{"formula": "AuAlSe2", "case": "sheet, +0.75% biaxial strain in its plane", "xc": "DFT (PBE)", "remark": "doubtful", "IP [eV]": 5.3}
{"formula": "HfSTe", "sg": "P3m1", "xc": "rVV10", "Fermi velocity averaged over the Fermi surface [10⁵ m/s]": 3.246}